[SevenNet-l3i5+D3(BJ) (machine-learned potential)] ordered Cd0.375Hg0.625O [P1]: formation energy referenced to the Pnma phases of HgO and CdO = -3.724 meV atom⁻¹